Calculated properties

Within a learned potential (on structures that it relaxed and DFT didn't), rhombohedral FeAlO₃ (space group R3̄) (ion: Cu, by: interstitial, directions: 1) is found to have a lowest barrier to long-range interstitial Cu migration from a machine-learned interatomic potential of 2.061 eV. Within r2SCAN+rVV10, monoclinic KTlS(001) surface (space group P2₁/m) is found to have a surface energy σ of 0.34 J/m2.